DFT results

According to r²SCAN, Ti2MoMn3 (space group P4/mmm, no. 123) has a c13 of 92.62 GPa, a c33 of 347.0 GPa, a c44 of 79.27 GPa, a maximum local spin moment of 1.410 μ_B, an isotropic Poisson ratio (VRH) of 0.275 and a longitudinal wave speed cL in a polycrystal of 6.600 km s⁻¹.
According to PBEsol, Cs3ReO4 (space group I-42m, no. 121) has a c13 of 21.69 GPa, a c33 of 25.28 GPa, a c44 of 11.24 GPa, an isotropic Poisson ratio (VRH) of 0.329, a longitudinal wave speed cL in a polycrystal of 2.728 km s⁻¹ and a polycrystalline shear wave velocity of 1.376 km s⁻¹.
At the PBEsol level, YSc3In4N8 (space group R3m) shows a c13 of 97.62 GPa, a c33 of 366.9 GPa, a c44 of 106.2 GPa and an isotropic Poisson ratio (VRH) of 0.241.
According to PBEsol, SrS3 (space group P-421m, no. 113) has a c13 of 22.28 GPa, a c33 of 82.02 GPa, a c44 of 29.86 GPa, an isotropic Poisson ratio (VRH) of 0.234, a longitudinal wave speed cL in a polycrystal of 4.928 km s⁻¹ and a polycrystalline shear wave velocity of 2.906 km s⁻¹.
At the r²SCAN level, Fe6Co3Pt2Ni (space group P4mm, no. 99) (remark: doubtful: it relaxed to a cell whose proportions differ from the given one's by over 8%) shows a c13 of 177.6 GPa, a c33 of 240.7 GPa, a c44 of 122.5 GPa, a maximum local spin moment of 3.364 μ_B and an isotropic Poisson ratio (VRH) of 0.324.
According to PBEsol, CrRu5Al4 (space group P4/mmm, no. 123) has a c13 of 168.1 GPa, a c33 of 356.9 GPa, a c44 of 140.1 GPa, a maximum local spin moment of 1.127 μ_B, an isotropic Poisson ratio (VRH) of 0.276 and a longitudinal wave speed cL in a polycrystal of 6.816 km s⁻¹.
At the PBEsol level, MnPdNi4 (space group P4mm) shows a c13 of 176.2 GPa, a c33 of 250.3 GPa, a c44 of 123.8 GPa, a maximum local spin moment of 3.375 μ_B, an isotropic Poisson ratio (VRH) of 0.322 and a longitudinal wave speed cL in a polycrystal of 5.393 km s⁻¹.
According to PBEsol, Ir2Co3Ag (space group P3m1, no. 156) has a c13 of 123.0 GPa, a c33 of 367.3 GPa, a c44 of 63.29 GPa, a maximum local spin moment of 1.801 μ_B, an isotropic Poisson ratio (VRH) of 0.316 and a longitudinal wave speed cL in a polycrystal of 5.037 km s⁻¹.
At the PBEsol level, ScAuIn (space group P-6m2, no. 187) shows a c13 of 54.29 GPa, a c33 of 124.2 GPa, a c44 of 36.21 GPa, an isotropic Poisson ratio (VRH) of 0.322, a longitudinal wave speed cL in a polycrystal of 3.931 km s⁻¹ and a polycrystalline shear wave velocity of 2.015 km s⁻¹.
At the PBEsol level, PdCuSn2 (space group P-3m1, no. 164) shows a c13 of 80.60 GPa, a c33 of 170.9 GPa, a c44 of 62.82 GPa, an isotropic Poisson ratio (VRH) of 0.352, a longitudinal wave speed cL in a polycrystal of 4.142 km s⁻¹ and a polycrystalline shear wave velocity of 1.980 km s⁻¹.
According to PBEsol, Na2CdGeO4 (space group I-4) has a c13 of 62.07 GPa, a c33 of 67.81 GPa, a c44 of 39.36 GPa, an isotropic Poisson ratio (VRH) of 0.357, a longitudinal wave speed cL in a polycrystal of 4.752 km s⁻¹ and a polycrystalline shear wave velocity of 2.241 km s⁻¹.
According to PBEsol, Nb2Mn3Ge (space group P63/mmc, no. 194) has a c13 of 148.3 GPa, a c33 of 405.9 GPa, a c44 of 92.89 GPa, a maximum local spin moment of 1.037 μ_B, an isotropic Poisson ratio (VRH) of 0.315 and a longitudinal wave speed cL in a polycrystal of 6.397 km s⁻¹.